{"compound": "C14H16N2O6Zn", "space_group": "#14", "method": "r2SCAN+rVV10", "atomic volume [Å3/atom]": 8.9}
{"compound": "ZrTi2Ge", "space_group": "Cmcm", "method": "r2SCAN", "atomic volume [Å3/atom]": 18.2}
{"compound": "KPuIrO6", "space_group": "#12", "method": "r2SCAN", "atomic volume [Å3/atom]": 16.1}
{"compound": "Ca8PdPt2", "space_group": "#8", "method": "r2SCAN", "atomic volume [Å3/atom]": 30.2}